Simulation summary

formula; symmetry; case; theory; remark; result
orthorhombic GeO8Si2Sn; #71; under 3 GPa; mBJ; -; hole effective mass (harmonic mean over directions) 1.557 mₑ
trigonal S4SnTi; #156; keeping the SnGeS4 lattice; PBE+D3(BJ); -; hole effective mass (harmonic mean over directions) 0.785 mₑ
HgClI; P-4m2; -; PBE+D3(BJ); doubtful; hole effective mass (harmonic mean over directions) 0.545 mₑ
monoclinic AlInSb6Sc4; #8; -; PBE; -; hole effective mass (harmonic mean over directions) 0.801 mₑ
rhombohedral AlInN5Sc3; #160; uniaxially strained by +2% along [1-100]; PBE; -; "hole effective mass (harmonic mean over directions) 0.629 mₑ; E(ε) − E(0) 4.005 meV/atom; uniaxial stress (tension positive) 5.747 GPa"
monoclinic K6O7Si2; #14; +2.4% strain along the [010] axis, no transverse cell relaxation; r²SCAN; doubtful; hole effective mass (harmonic mean over directions) 8.986 mₑ
monoclinic NbO5Ta; #10; (001)-plane biaxial strain: +2.25%; PBE; doubtful; hole effective mass (harmonic mean over directions) 6.155 mₑ
tetragonal KO6ScTi2; #123; -; PBE; -; hole effective mass (harmonic mean over directions) 1.455 mₑ
geikielite (MgTiO3); R-3; -; rev-vdW-DF2; doubtful; hole effective mass (harmonic mean over directions) 2.333 mₑ
trigonal Ga4In4SSe7; #156; -; PBE+D3(BJ); -; hole effective mass (harmonic mean over directions) 0.214 mₑ
orthorhombic BaO6PbSnTi; #40; -; PBE; doubtful; hole effective mass (harmonic mean over directions) 1.397 mₑ
Cu2AlGaS4; I-4; -3% biaxial strain in the (001) plane, other dimensions held; PBE+D3; -; hole effective mass (harmonic mean over directions) 0.541 mₑ
cubic Cs2F6Ni; #225; -; PBE; doubtful; hole effective mass (harmonic mean over directions) 5.717 mₑ
orthorhombic GeLi8O8Si; #38; -; PBE+D3; -; hole effective mass (harmonic mean over directions) 2.916 mₑ
monoclinic ordered Sn0.25Ge0.75Se; #6; (001)-plane biaxial strain: +1.5%; rev-vdW-DF2; -; "hole effective mass (harmonic mean over directions) 0.495 mₑ; E(ε) − E(0) 2.749 meV/atom; mean biaxial stress (tension positive) 1.216 GPa"
ordered MoSe1.75S0.25; -; atomically thin sheet, biaxial in-plane strain ε = -1%; MS2; -; hole effective mass (harmonic mean over directions) 0.653 mₑ
KNaSbNbO6; F-43m; +1.5% biaxial strain in the (110) plane; PBEsol; doubtful; hole effective mass (harmonic mean over directions) 1.456 mₑ
orthorhombic FH3MgZn; #38; -; PBEsol; -; hole effective mass (harmonic mean over directions) 0.593 mₑ
matlockite-type BrFPb; -; keeping the PbFCl lattice; WC; -; hole effective mass (harmonic mean over directions) 0.949 mₑ
trigonal ordered GaTe0.5Se0.5; #164; -; PBEsol+D3(BJ); doubtful: the gap is so narrow that the bands may be inverted; hole effective mass (harmonic mean over directions) 0.089 mₑ
monoclinic As4OsRu; #10; -; PBEsol; doubtful; hole effective mass (harmonic mean over directions) 0.849 mₑ
monoclinic C3Ge2Sn; #9; ordered P1 structure; PBEsol; -; "hole effective mass (harmonic mean over directions) 0.310 mₑ; Hill shear modulus 124.4 GPa; Young's modulus E in the Hill approximation 298.5 GPa; highest zone-center phonon frequency of the computed cell 730.9 cm-1; energy difference ΔE with respect to the Imm2 ordered configuration -1.837 meV/atom"
monoclinic ordered GeS0.25Se0.75; #6; -; GLLB-SC; -; hole effective mass (harmonic mean over directions) 1.251 mₑ
monoclinic ordered Ge0.5Si0.5O2; #9; -; PBE; doubtful; hole effective mass (harmonic mean over directions) 3.499 mₑ
Ge3N4; P31c; +3.6% uniaxial strain along [0001], other dimensions held; LDA; -; hole effective mass (harmonic mean over directions) 1.522 mₑ
cubic O8SiZr3; #215; uniaxially strained by +1.2% along [110]; GLLB-SC; doubtful; hole effective mass (harmonic mean over directions) 3.549 mₑ
rhombohedral ordered Sc0.8Ga0.2N; #166; -; PBE+rVV10L; -; hole effective mass (harmonic mean over directions) 0.627 mₑ
NaMnBi; P4/nmm; -1.5% biaxial strain in the (110) plane; LDA; doubtful: the gap is so narrow that the bands may be inverted; hole effective mass (harmonic mean over directions) 0.318 mₑ
monoclinic ordered WS1.2Se0.8; #8; (001)-plane biaxial strain: -1.6%; LDA; -; hole effective mass (harmonic mean over directions) 0.751 mₑ
tetragonal HfO8TiZr2; #111; (001)-plane biaxial strain: +1.5%; PBE; doubtful; hole effective mass (harmonic mean over directions) 1.691 mₑ
GeSiO2S2; C2; +0.75% shear strain between [010] and [100]; PBEsol; doubtful; hole effective mass (harmonic mean over directions) 2.092 mₑ
tetragonal LaLuMgO4; #107; -; PBE; -; hole effective mass (harmonic mean over directions) 2.277 mₑ